Simulation summary

crystal; system; functional; remark; thermochemical threshold energy at 0 K [eV]
gas-phase dissociative electron attachment e⁻ + Mg(OH)(Me-amd) → Mg(Me-amd)⁻ + OH; Me-amd: N,N'-dimethylacetamidinato; PBE0-D3(BJ)//ωB97X-D3(BJ); not checked against measurements; 4.20
gas-phase dissociative electron attachment e⁻ + La(NH2)(NEtMe)2 → La(NEtMe)2⁻ + NH2; -; PBE0-D3(BJ)//ωB97X-D3(BJ); not checked against measurements; 3.37